Simulation summary

## monoclinic BaPbBe$_{2}$F$_{8}$ in #12
r2SCAN results
conduction-band density-of-states effective mass: 4.3 m0
CB effective density of states at 300 K: 2.2e+20 cm^-3
energy difference between the first and second conduction bands: 0.75 eV
effective hole mass: 9.8 m0
density of states effective mass of holes: 14 m0
effective density of states in the valence band at 300 K: 1.4e+21 cm^-3

## monoclinic Eu$_{2}$BN$_{2}$I in #11
r2SCAN results
conduction-band density-of-states effective mass: 0.30 m0
CB effective density of states at 300 K: 4.1e+18 cm^-3
energy offset of the next same-spin conduction band: 0.49 eV
absolute energy difference between the majority- and minority-spin conduction band edges: 0.18 eV
effective hole mass: 36 m0
density of states effective mass of holes: 17 m0

## orthorhombic TiSi$_{2}$O$_{6}$ in #61
r2SCAN results
conduction-band density-of-states effective mass: 10 m0
CB effective density of states at 300 K: 8e+20 cm^-3
energy difference between the first and second conduction bands: 0.00 eV
effective hole mass: 4.9 m0
density of states effective mass of holes: 4.2 m0
effective density of states in the valence band at 300 K: 2.2e+20 cm^-3

## CsRbFe2Br8 in P-1
r2SCAN+U+rVV10 results
conduction-band density-of-states effective mass: 16 m0
CB effective density of states at 300 K: 1.6e+21 cm^-3
energy offset of the next same-spin conduction band: 0.00 eV
effective hole mass: 4.4 m0
density of states effective mass of holes: 4.4 m0
effective density of states in the valence band at 300 K: 2.3e+20 cm^-3

## tetragonal NaTlPdF$_{6}$ in #102
r2SCAN results
conduction-band density-of-states effective mass: 0.75 m0
CB effective density of states at 300 K: 1.6e+19 cm^-3
energy offset of the next same-spin conduction band: 0.27 eV
effective hole mass: 16 m0
density of states effective mass of holes: 14 m0
effective density of states in the valence band at 300 K: 1.3e+21 cm^-3

## tetragonal La$_{2}$TiPdAs$_{2}$O$_{2}$ in #115
r2SCAN results
conduction-band density-of-states effective mass: 10 m0
CB effective density of states at 300 K: 8.2e+20 cm^-3
energy difference between the first and second conduction bands: 0.00 eV
effective hole mass: 0.76 m0
density of states effective mass of holes: 2.7 m0
effective density of states in the valence band at 300 K: 1.1e+20 cm^-3

## tetragonal Li$_{10}$Zn$_{4}$O$_{9}$ in #137
r2SCAN results
conduction-band density-of-states effective mass: 0.54 m0
CB effective density of states at 300 K: 9.9e+18 cm^-3
energy difference between the first and second conduction bands: 0.89 eV
effective hole mass: 3.3 m0
density of states effective mass of holes: 4.5 m0
effective density of states in the valence band at 300 K: 2.4e+20 cm^-3

## monoclinic Ba$_{8}$Bi$_{4}$O$_{17}$ in #8
r2SCAN results
conduction-band density-of-states effective mass: 2.3 m0
CB effective density of states at 300 K: 8.6e+19 cm^-3
energy difference between the first and second conduction bands: 0.66 eV
effective hole mass: 1.4 m0
density of states effective mass of holes: 1.6 m0
effective density of states in the valence band at 300 K: 5.2e+19 cm^-3

## monoclinic KAlGe$_{2}$O$_{6}$ in #15
r2SCAN results
conduction-band density-of-states effective mass: 0.45 m0
CB effective density of states at 300 K: 7.5e+18 cm^-3
energy difference between the first and second conduction bands: 1.49 eV
effective hole mass: 6.8 m0
density of states effective mass of holes: 9.9 m0
effective density of states in the valence band at 300 K: 7.8e+20 cm^-3

## LaCuMgS3 in P21/m
r2SCAN results
conduction-band density-of-states effective mass: 0.66 m0
CB effective density of states at 300 K: 1.3e+19 cm^-3
energy difference between the first and second conduction bands: 0.36 eV
effective hole mass: 1.7 m0
density of states effective mass of holes: 3.6 m0
effective density of states in the valence band at 300 K: 1.7e+20 cm^-3

## monoclinic BaSb$_{2}$Se$_{4}$ in #14
r2SCAN+rVV10 results
conduction-band density-of-states effective mass: 1.3 m0
CB effective density of states at 300 K: 3.6e+19 cm^-3
energy difference between the first and second conduction bands: 0.00 eV
effective hole mass: 1.3 m0
density of states effective mass of holes: 2.4 m0
effective density of states in the valence band at 300 K: 9.3e+19 cm^-3

## Ag6SeSF2 in P1
r2SCAN results
conduction-band density-of-states effective mass: 0.44 m0
CB effective density of states at 300 K: 7.2e+18 cm^-3
energy difference between the first and second conduction bands: 1.72 eV
effective hole mass: 0.86 m0
density of states effective mass of holes: 1.8 m0
effective density of states in the valence band at 300 K: 6.1e+19 cm^-3

## NaRuP2O7 in C2
r2SCAN results
conduction-band density-of-states effective mass: 1.9 m0
CB effective density of states at 300 K: 6.6e+19 cm^-3
energy offset of the next same-spin conduction band: 1.92 eV
absolute energy difference between the majority- and minority-spin conduction band edges: 1.18 eV
effective hole mass: 3.3 m0
density of states effective mass of holes: 2.3 m0

## monoclinic FrZnBr$_{3}$ in #12
r2SCAN+rVV10 results
conduction-band density-of-states effective mass: 0.34 m0
CB effective density of states at 300 K: 4.9e+18 cm^-3
energy difference between the first and second conduction bands: 1.02 eV
effective hole mass: 1.7 m0
density of states effective mass of holes: 2.2 m0
effective density of states in the valence band at 300 K: 8.1e+19 cm^-3

## trigonal TmAgP$_{2}$Se$_{6}$ in #163
r2SCAN+rVV10 results
conduction-band density-of-states effective mass: 4.0 m0
CB effective density of states at 300 K: 2e+20 cm^-3
energy difference between the first and second conduction bands: 0.00 eV
effective hole mass: 1.7 m0
density of states effective mass of holes: 5.0 m0
effective density of states in the valence band at 300 K: 2.8e+20 cm^-3

## KGe2Cl5 in I4/mcm
r2SCAN+rVV10 results
conduction-band density-of-states effective mass: 1.2 m0
CB effective density of states at 300 K: 3.2e+19 cm^-3
energy difference between the first and second conduction bands: 0.44 eV
effective hole mass: 2.9 m0
density of states effective mass of holes: 5.7 m0
effective density of states in the valence band at 300 K: 3.4e+20 cm^-3

## FrKMnBr4 in P21/m
r2SCAN+U+rVV10 results
conduction-band density-of-states effective mass: 0.38 m0
CB effective density of states at 300 K: 5.9e+18 cm^-3
energy offset of the next same-spin conduction band: 0.29 eV
effective hole mass: 1.4 m0
density of states effective mass of holes: 3.8 m0
effective density of states in the valence band at 300 K: 1.9e+20 cm^-3

## orthorhombic Rb$_{2}$PbO$_{3}$ in #36
r2SCAN results
conduction-band density-of-states effective mass: 0.50 m0
CB effective density of states at 300 K: 9e+18 cm^-3
energy difference between the first and second conduction bands: 1.88 eV
effective hole mass: 9.1 m0
density of states effective mass of holes: 12 m0
effective density of states in the valence band at 300 K: 1e+21 cm^-3

## monoclinic HfV$_{3}$O$_{9}$ in #9
r2SCAN+U results
conduction-band density-of-states effective mass: 0.82 m0
CB effective density of states at 300 K: 1.9e+19 cm^-3
energy offset of the next same-spin conduction band: 0.40 eV
absolute energy difference between the majority- and minority-spin conduction band edges: 0.29 eV
effective hole mass: 8.6 m0
density of states effective mass of holes: 5.8 m0

## monoclinic LiNd$_{2}$IrO$_{6}$ in #14
r2SCAN results
conduction-band density-of-states effective mass: 4.0 m0
CB effective density of states at 300 K: 2e+20 cm^-3
energy offset of the next same-spin conduction band: 0.00 eV
effective hole mass: 13 m0
density of states effective mass of holes: 11 m0
effective density of states in the valence band at 300 K: 9.5e+20 cm^-3

## cubic Ca$_{3}$NF$_{3}$ in #221
r2SCAN results
conduction-band density-of-states effective mass: 0.51 m0
CB effective density of states at 300 K: 9e+18 cm^-3
energy difference between the first and second conduction bands: 0.17 eV
effective hole mass: 0.82 m0
density of states effective mass of holes: 1.9 m0
effective density of states in the valence band at 300 K: 6.5e+19 cm^-3

## rhombohedral AgBiS$_{2}$ in #166
r2SCAN+rVV10 results
conduction-band density-of-states effective mass: 0.48 m0
CB effective density of states at 300 K: 8.4e+18 cm^-3
energy difference between the first and second conduction bands: 1.18 eV
effective hole mass: 1.1 m0
density of states effective mass of holes: 6.0 m0
effective density of states in the valence band at 300 K: 3.7e+20 cm^-3

## trigonal ZrVCl$_{6}$ in #163
r2SCAN+U+rVV10 results
conduction-band density-of-states effective mass: 11 m0
CB effective density of states at 300 K: 8.6e+20 cm^-3
energy offset of the next same-spin conduction band: 0.04 eV
effective hole mass: 27 m0
density of states effective mass of holes: 28 m0
effective density of states in the valence band at 300 K: 3.7e+21 cm^-3

## C12H9Cl2CuN3S in Cc
r2SCAN+rVV10 results
conduction-band density-of-states effective mass: 3.3 m0
CB effective density of states at 300 K: 1.5e+20 cm^-3
energy offset of the next same-spin conduction band: 0.01 eV
absolute energy difference between the majority- and minority-spin conduction band edges: 0.96 eV
effective hole mass: 4.4 m0
density of states effective mass of holes: 4.2 m0